DFT results

compound, symmetry, system, method, result
In2BAs3 (11-20), P3m1, thickness t = 8.0 Å, PBEsol, mean distance to the nearest neighbour 2.333 Å; distance between the film's outermost nuclei 7.125 Å; shortest distance between two atoms 2.033 Å
WO2Cl2, Pmc2_1, "nanosheet, 1 layer thick", rev-vdW-DF2, mean distance to the nearest neighbour 1.997 Å; height between the outermost atoms 4.567 Å; lattice constant a 3.872 Å; lattice constant b 7.665 Å
Cu3Au-type TaIr3 (111), -, thickness t = 4.5 Å, PBE, mean distance to the nearest neighbour 2.606 Å; distance between the film's outermost nuclei 2.123 Å; shortest distance between two atoms 2.606 Å
ScCdInO4 (11-20), R3m, thickness t = 8.7 Å, PBE, mean distance to the nearest neighbour 2.102 Å; distance between the film's outermost nuclei 7.505 Å; shortest distance between two atoms 1.941 Å
brannerite-type CdV2O6, C2/m, "(010) surface, 3.5 Å film", PBEsol, mean distance to the nearest neighbour 1.754 Å; distance between the film's outermost nuclei 2.568 Å; shortest distance between two atoms 1.674 Å
Na2S, -, "(111) thin film, about 11 Å thick, with silver in place of the outermost sodium", PBEsol, mean distance to the nearest neighbour 2.750 Å; height between the outermost atoms 8.170 Å; distance from a replaced site to the nearest atom of the rest of the film 2.677 Å
Ag, -, "(111) thin film, about 9 Å thick, with copper in place of the outermost silver", PBEsol, mean distance to the nearest neighbour 2.643 Å; height between the outermost atoms 6.451 Å; distance from a replaced site to the nearest atom of the rest of the film 2.643 Å
body-centered tetragonal Sn (110), I4/mmm, thickness t = 10.0 Å, PBE, mean distance to the nearest neighbour 3.211 Å; distance between the film's outermost nuclei 7.299 Å; shortest distance between two atoms 3.211 Å
rhombohedral Sb (11-20), -, thickness t = 4.4 Å, PBE, mean distance to the nearest neighbour 2.891 Å; distance between the film's outermost nuclei 1.815 Å; shortest distance between two atoms 2.891 Å
HfNiSi4, R-3m, "(11-20) surface, 3.7 Å film", PBEsol, mean distance to the nearest neighbour 2.322 Å; distance between the film's outermost nuclei 2.058 Å; shortest distance between two atoms 2.240 Å
B2 NiMn, Pm-3m, "(110) surface, 8.3 Å film", PBE, mean distance to the nearest neighbour 2.474 Å; distance between the film's outermost nuclei 6.306 Å; shortest distance between two atoms 2.417 Å
SrNi2Ge2 (101), I4/mmm, thickness t = 11.5 Å, PBEsol, mean distance to the nearest neighbour 2.447 Å; distance between the film's outermost nuclei 10.49 Å; shortest distance between two atoms 2.247 Å
beta-LiAl (110), Fd-3m, thickness t = 4.5 Å, PBEsol, mean distance to the nearest neighbour 2.685 Å; distance between the film's outermost nuclei 2.629 Å; shortest distance between two atoms 2.615 Å
ScGaN2 (010), Pmmn, thickness t = 4.5 Å, PBE, mean distance to the nearest neighbour 2.143 Å; distance between the film's outermost nuclei 2.306 Å; shortest distance between two atoms 2.125 Å
CdHgS2, Pmn21, "(100) surface, 8.3 Å film", PBEsol, mean distance to the nearest neighbour 2.475 Å; distance between the film's outermost nuclei 6.572 Å; shortest distance between two atoms 2.440 Å
Li2HfO3 (100), C2/m, thickness t = 18.7 Å, LDA, mean distance to the nearest neighbour 1.966 Å; distance between the film's outermost nuclei 16.71 Å; shortest distance between two atoms 1.872 Å
BaAg2SnSe4 (010), I222, thickness t = 3.7 Å, PBEsol, mean distance to the nearest neighbour 2.582 Å; distance between the film's outermost nuclei 2.737 Å; shortest distance between two atoms 2.467 Å
TiMoSi4 (110), F222, thickness t = 4.0 Å, PBEsol, mean distance to the nearest neighbour 2.534 Å; distance between the film's outermost nuclei 2.319 Å; shortest distance between two atoms 2.490 Å
TiWC (11-20), P3m1, thickness t = 4.5 Å, PBE, mean distance to the nearest neighbour 2.048 Å; distance between the film's outermost nuclei 3.038 Å; shortest distance between two atoms 2.020 Å
BiSbSe3, R3m, "sheet, 1 layer", PBE+D3(BJ), mean distance to the nearest neighbour 2.859 Å; height between the outermost atoms 6.981 Å; lattice constant a 4.060 Å
C49 TiSi2 (001), -, thickness t = 5.3 Å, LDA, mean distance to the nearest neighbour 2.460 Å; distance between the film's outermost nuclei 3.729 Å; shortest distance between two atoms 2.356 Å
HfO2 (010), P2_12_12, thickness t = 7.7 Å, PBEsol, mean distance to the nearest neighbour 1.997 Å; distance between the film's outermost nuclei 6.966 Å; shortest distance between two atoms 1.918 Å
BiSbSTe2, R3m, "nanosheet, 3-layer", PBE+D3(BJ), mean distance to the nearest neighbour 2.932 Å; height between the outermost atoms 26.53 Å; mean spacing of the layers 9.671 Å
Mg2ZnSi2 (001), P2/c, thickness t = 10.0 Å, PBEsol, mean distance to the nearest neighbour 2.565 Å; distance between the film's outermost nuclei 9.058 Å; shortest distance between two atoms 2.394 Å